aqueous oxidation of the Ge-Ge bond of GeH3-GeH3 (a cluster model of germanium) by H2O2 with NH3, 3 extra explicit H2O, preassociated etchant at 1 mol/L, concerted oxidation
functional: r²SCAN-D4/SMD//B3LYP-D4
remark: this method missed its lab check; the change with temperature is unreliable; ωB97M-V's barriers for Ge and SiGe are far above those from measured etch rates
log10 k (Eyring, per bond, k in s⁻¹, 80 °C, 1 M preassociated etchant): -3.9

Ti2AlN (P63/mmc, hexagonal), Be_i
functional: DFT (r2SCAN)
remark: not checked against measurements
dissolution energy of Be, referenced to bulk Be: 1.03 eV

thermal ALD of NiSi2 on Si-terminated NiSi2(111) using NiCp(NO) and SiH3Cl dosed in that order, doses: 10 Pa for 2 s then 100 Pa for 10 s, with 5 s purges
functional: a mean-field microkinetic model on r²SCAN+rVV10//rev-vdW-DF2 (worse than guessing on published processes)
remark: this model missed its lab check; growth from the precursor alone may be false; the model has no sink for the precursor's carbon, so any that stays limits growth; some by-products' volatility is assumed; saturation is unsure, as dense layers rebuild the surface; no growth of NiSi2, with solid SiO2 favoured; that may be false, as this functional puts deposition too far uphill
net areal density of Ni atoms added per cycle at 400 °C: 0.0055 atoms/nm²
net areal density of Si atoms added per cycle at 400 °C: 0.011 atoms/nm²

vacuum-separated Hf0.5Zr0.5O2 (001) slab containing 4 cation planes and constructed from the non-centrosymmetric orthorhombic structure (space group Pca2_1), P ∥ c, alt. Hf/Zr planes, 1×2 cell, 1 O²⁻ per 53 Å² relocated from (−) face to (+) face
functional: PBEsol on r²SCAN+rVV10 geometries
remark: not checked against measurements; it may have no barrier to the lower form; only metastable
E_vac at the face with positive polarisation charge referenced to E_vac at the face with negative polarisation charge: -0.24 eV

S substituting for Cu at the metastable form of the Σ5 (310)[001] symmetric tilt grain boundary in θ-CuAl2, one solute atom per 0.91 nm²
functional: DFT (r2SCAN)
remark: not checked against measurements
free-surface segregation energy from its most stable form, off the lattice sites beside an empty Cu site, in bulk CuAl2 (negative if bound) (solute at its most stable site on either fracture surface): -2.23 eV

reaction Rh(EtCp)(CO)2* → Rh(cyclo[C(CHCH3)CHCHCHCH])(CO)2* + H* on Rh(111) precovered with 5.7 NH per nm², supercell area of 1.57 nm²
functional: harmonic transition-state theory on optB88-vdW//rev-vdW-DF2
remark: the same calculation in rev-vdW-DF2 missed its lab check on clean surfaces' barriers; may be too fast, as any rise to the separated fragments isn't counted
200 °C forward rate constant, log10(k/s⁻¹): 5.2
300 °C forward rate constant, log10(k/s⁻¹): 6.5
400 °C forward rate constant, log10(k/s⁻¹): 7.4
base-10 logarithm of the reaction probability per incident gas molecule at 300 °C, if not blocked by the layer: 0.0

m-HfO2(-111) chlorinated to 9.2 Cl per nm², ligand transfer Cl* + H(Me2amd) → Me2amd* + HCl (Me2amd = N,N'-dimethylacetamidinate), which hands Me2amd to a top Hf atom (originally bonded to 4 O and 3 Cl), 1.31 nm² supercell
functional: ωB97M-V//r²SCAN+rVV10
remark: not checked against measurements; a far lower form of the product probably exists; a surface atom is also pulled from its site; includes a rearrangement after desorption; includes the strain of a crowded layer; the product has a lower form
desorption energy of the volatile product: -0.15 eV

the reaction Ni(EtCp)2* → Ni(EtCp)* + (EtCp)* on Ni/Si-terminated NiSi(010) (axes b < a < c)
functional: optB88-vdW//rev-vdW-DF2
remark: this method puts whole depositions too far uphill
reaction energy relative to isolated adsorbed species, without coadsorbate interactions: -2.29 eV

short-circuited TiN(111)/Hf0.5Zr0.5O2(001)/TiN(111) capacitor with a polar Pca2_1 film and Ti-terminated electrodes, film thickness 8 cation planes, ordered cation arrangement, misfit strain taken up by rock-salt TiN, sharp interfaces, no domain walls, P measured from cubic fluorite
functional: LDA on r²SCAN+rVV10 geometries
remark: the same calculation in r2SCAN+rVV10 missed its lab check; includes any change in the interface's bonding
change in electron Schottky barrier height on polarization reversal (P away from minus toward the electrode): 0.46 eV

OH-terminated α-cristobalite SiO2(101) with 4.9 single Si-OH groups per nm², band of the C-C stretch of CH3 bonded to C (the lower in wavenumber of 2 such; one mode per cell) at the reacting site after the step O-HfCl3* + iPrOH → O-HfCl2(OiPr)* + HCl (earlier: HfCl4 binds at O-H and loses Cl as HCl), 1.6 nm² surface cell
functional: rev-vdW-DF2
remark: not checked against measurements; the product may have lower forms
absolute IR intensity A per cell (E-field perpendicular to the surface): 0.6 km/mol

gold (Fm-3m, cubic), free-standing (111) slab, 1.19 nm thick,, thickness: 5 atomic layers, adsorbate: O (ordered, top side only), coverage: 6.8 atoms/nm²
functional: PBEsol on rescaled r²SCAN geometries
remark: partly reconstructed from the ideal cut
density of states at the Fermi energy per conductor atom: 0.338 states/(eV atom)

PF3* → PF2* + F* on Al/Ru-terminated RuAl(110)
functional: r²SCAN+rVV10//rev-vdW-DF2
remark: not checked against measurements; the slab's lower magnetic state isn't used
reaction energy relative to isolated adsorbed species, without coadsorbate interactions: -0.46 eV

corundum (aluminium oxide), Sc_Al, lowest-energy structure taken separately for each charge
functional: hybrid DFT (HSE06)
remark: not checked against measurements
relaxation volume in charge state 0: 7.8 Å^3
rate of change of formation energy with (001) in-plane biaxial tensile strain at charge 0: -220 meV/%
strain derivative of the defect formation energy under uniaxial tension along [100], charge state 0: -77 meV/%

bare Si0.5Ge0.5(100), with buckled dimers (p(2×2)), Si atom (in F3Si; bonded to 3 F, and to Ge of the surface) of reacted SiF4 (split into F3Si (on Ge) and F (on Si)), coverage 0.82 per nm²
functional: r²SCAN on r²SCAN+rVV10 geometries
remark: one random arrangement of the alloy; other products may be lower
initial-state Bader charge of Si (no core hole): 2.52 e
Q_Bader of Si (final state, incl. core-hole charge): 2.41 e
Bader electrons gained by the adsorbate upon core-hole creation (overestimates the charge transfer): 0.75

gaseous Ga(O2CH)3, name: tris(formato)gallium
functional: G0W0@ωB97X-D3(BJ)//ωB97X-D3(BJ)
remark: not checked against measurements
ionisation energy of occupied level 2, counted from the highest, degenerate levels grouped: 12.2 eV
ionisation energy of occupied level 3, counted from the highest, degenerate levels grouped: 12.5 eV
ionisation energy of occupied level 4, counted from the highest, degenerate levels grouped: 12.8 eV
ionisation energy of occupied level 5, counted from the highest, degenerate levels grouped: 15.3 eV
ionisation energy of occupied level 6, counted from the highest, degenerate levels grouped: 15.6 eV
ionisation energy of occupied level 7, counted from the highest, degenerate levels grouped: 16.1 eV

O vacancy with added 2 H near the interface of SiO2 on relaxed Si0.25Ge0.75(001), d_int = 0.0 Å (in a-SiO2, from interface #1)
functional: TASK
remark: one site in one model; one charge is only metastable; the passivant doesn't stay bonded at the defect; the same calculation in HSE06 missed its lab check
+2/+1 trap level above the Si0.25Ge0.75 valence band edge: -0.49 eV
+2/0 trap level above the Si0.25Ge0.75 valence band edge: -2.30 eV
+1/0 trap level above the Si0.25Ge0.75 valence band edge: -4.11 eV

bond-breaking attack by aqueous H2O2, whose O–O bond stays intact, on the Al–O bond of the Al-silicate model cluster Al(OH)2(H2O)–OSi(OH)3, with 3 extra explicit water molecules and 1 M etchant, route where the new group first attaches to the metal
functional: DLPNO-CCSD(T)/CBS//B3LYP-D4 plus ωB97M-V/SMD solvation
remark: this method missed its lab check; includes the metal's uptake of water; the metal may hold too few waters; forms with a further bridge, which can be much lower, were left out
G(TS3, H transfer) − G(isolated reactants) at 25 °C: 49.0 kJ mol⁻¹

zinc-blende GaAs (F-43m), interstitial As, net spin 0 μB at charge +1 and 1 μB at charge 0, in a metastable form at charge +1
functional: HISS + one-dimensional multiphonon theory with HSE06 coupling
remark: such values missed their lab check badly, and real capture can be far faster
direct multiphonon hole capture cross-section at 300 K, charge state 0: 1.4e-17 cm²

F transfer to the surface (TiF4* → TiF3* + F*) on the Al-terminated Al3Ti(110) slab with a preadsorbed H layer of 17.1 atoms nm⁻², supercell area of 1.4 nm²
functional: harmonic transition-state theory on optB88-vdW//rev-vdW-DF2
remark: the same calculation in rev-vdW-DF2 missed its lab check on clean surfaces' barriers; the layer rearranges into a higher form than its reference, and a lower one may exist; the search may have missed a lower arrangement of the layer; may be too fast, as any rise to the separated fragments isn't counted
200 °C forward rate constant, log10(k/s⁻¹): 6.4
300 °C forward rate constant, log10(k/s⁻¹): 7.2
400 °C forward rate constant, log10(k/s⁻¹): 7.8
base-10 logarithm of the reaction probability per incident gas molecule at 300 °C, if not blocked by the layer: -0.1

Ta(CH3O)Br4···CH3OH precursor complex on the gas-phase protolysis pathway to Ta(CH3O)2Br3 + HBr, 2S+1 = 1
functional: ωB97M-V//ωB97X-D3(BJ)
remark: not checked against measurements
enthalpy minus the summed enthalpies of the isolated reactants, all at 298 K: -96.4 kJ mol⁻¹

non-crystalline In2O3, In atom (bonded to 6 O at 2.10 to 2.30 Å), defect-free quenched configuration #5
functional: DFT (r2SCAN)
remark: such values missed their lab check, which had only other elements; a learned potential made the glass
¹¹⁵In quadrupole coupling C_Q (eQV_zz/h): 243 MHz
quadrupolar asymmetry: 0.37

adsorbate-free Cu(111), reaction BH3 → BH2* + H* (dissociative adsorption), 0.88 nm² supercell
functional: transition-state theory on r²SCAN+rVV10
remark: this method missed its lab check on barriers
log k (base 10, s⁻¹) referenced to the adsorbed state, T = 100 °C: 6.2
log k (base 10, s⁻¹) referenced to the adsorbed state, T = 200 °C: 7.7
log k (base 10, s⁻¹) referenced to the adsorbed state, T = 300 °C: 8.6
log k (base 10, s⁻¹) referenced to the adsorbed state, T = 400 °C: 9.3

β-Si3N4(0001) (6.0 NH2/nm², 6.0 NH/nm²), N atom (in C2H7NSi; bonded to 2 C and Si) of the adsorbed product of the step N-SiH(NMe2)2* + H → N-SiH(NMe2)* + HNMe2 (earlier: SiH(NMe2)3 binds at N-H and loses NMe2 as HNMe2), adsorbate coverage of 0.67 per nm²
functional: r²SCAN on r²SCAN+rVV10 geometries
remark: the product may have lower forms
initial-state Bader charge of N (no core hole): -1.51 e
Q_Bader of N (final state, incl. core-hole charge): -1.34 e
N local magnetic moment (spin part, ground state): 0.12 Bohr magnetons
local spin moment ms(N) with the core hole present: 0.05 Bohr magnetons
Bader electrons gained by the adsorbate upon core-hole creation (overestimates the charge transfer): 0.15

Si(100)-(2×1) with coadsorbed OH and H (one pair per dimer, all OH along one edge of the dimer row), band of the O-H stretch of OH bonded to Si (one mode per cell) at the reacting site before the step O-H* + SiMe3(NMe2) → O-SiMe3* + HNMe2, 1.2 nm² surface cell
functional: r²SCAN+rVV10
remark: not checked against measurements
absolute IR intensity A per cell (E-field perpendicular to the surface): 20 km/mol

gas-phase dissociative ionization e⁻ + AsMe2(OiPr) → AsMe2 + OiPr⁺ (rearranged) + 2 e⁻
functional: PBE0-D3(BJ)//ωB97X-D3(BJ)
remark: not checked against measurements
thermochemical threshold Eth(0 K): 8.62 eV

shorted capacitor of tetragonal (P4mm) PbTiO3 (001) on SrO-ended SrRuO3(001) and under SrO-ended SrVO3(001), 17 cation planes thick, ending in TiO2, cubic perovskite SrRuO3 and cubic perovskite SrVO3 strained to fit the film, abrupt single-domain model, polarized away from the top interface, reached by spontaneous reversal from the opposite polarity
functional: r²SCAN+rVV10
remark: not checked against measurements; carriers spilled into the film in r2SCAN+rVV10, so barriers and fields reflect a pinned band edge, not the interface
OOP polarization at E = 0 for the atomic configuration at the center of the film: 61.3 μC/cm2
electric displacement field (D) at the film midplane: 59.0 μC/cm2

the reaction Si2Cl6* → SiCl2SiCl3* + Cl* on Si-terminated C54-TiSi2(111) precovered with 8.8 CH3 per nm², 1.36 nm² cell
functional: harmonic transition-state theory on RPBE//rev-vdW-DF2
remark: the surface itself rearranges; may include a further rebuilding of the surface; the barrier may be too low, as DFT didn't follow the whole path; may be too fast, as any rise to the separated fragments isn't counted
base-10 logarithm of the reaction probability per incident gas molecule at 300 °C, if not blocked by the layer: -28.9

amorphous Ga2O3, Ga atom (bonded to 4 O; 2.63 Å from the defect) at an O vacancy with one H 3.0 Å away (charge -1; as H on metal; the missing O was bonded to 3 Ga; the metals nearest to the vacant site are Ga at 1.5 Å, Ga at 1.8 Å, Ga at 2.3 Å, Ga at 3.2 Å and Ga at 3.5 Å)
functional: HSE06 on r²SCAN geometries
remark: such values missed their lab check; a learned potential made the glass; metals trap two of the electrons
⁷¹Ga quadrupolar coupling constant C_Q: -18.5 MHz

reaction Ru(CH2CHCHCH2)(PhEt)* → Ru(CH2CHCHCH)(PhEt)* + H* on Ru(0001) precovered with 10.1 H per nm², 1.59 nm² cell, PhEt: ethylbenzene
functional: RPBE//rev-vdW-DF2
remark: an adsorbate's ring lies on the surface, and has nearly left its metal; the search may have missed a lower arrangement of the layer
activation energy (Ea) relative to the adsorbed reactant state: 0.84 eV

a-HfO2/a-InGaZnO4 stack, O atom (bonded to 1 Zn at 1.96 Å and 2 Hf at 1.98 to 2.36 Å; 2.1 Å into the amorphous HfO2 from the interface) in a stack
functional: r²SCAN ΔSCF on HSE06 geometries
remark: atoms' shifts narrowly missed their lab check; one small model of the interface
O 1s core-electron binding energy shift (ΔCEBE), with the a-HfO2 interior average set to zero: -0.31 eV

indium gallium zinc oxide (P2/m, monoclinic), Mg_Zn–F_i complex, cation-ordered cell, M = 2 μB at charge +1, M = 1 μB at charge 0, metastable structure in charge state 0
functional: HISS
remark: the same atoms are lower as another defect; the spin is unsure; such values missed their lab check
ħΩ (charge +1, +1/0 configuration coordinate): 25 meV
energy released on relaxing charge state 0 from the equilibrium geometry of charge state +1 to its own: 1.45 eV
Huang–Rhys factor in charge state 0, starting from the geometry of charge state +1: 51
ħΩ (charge 0, +1/0 configuration coordinate): 25 meV
full width at half maximum of the emission band at 0 K for electron capture at charge +1: 0.49 eV

tungstenite (tungsten disulphide) (P63/mmc, hexagonal), Nb_W–H_i complex, 2H polytype, at the measured lattice, charge 0, atom: Nb with 1 H at 1.90 Å and 6 S at 2.43 to 2.47 Å, part of the defect
functional: HSE06 ΔSCF on r²SCAN geometries
remark: such values missed their lab check, which had only other elements
Nb 3d core-level binding energy shift relative to substitutional Nb on the W site in charge state -1: 0.83 eV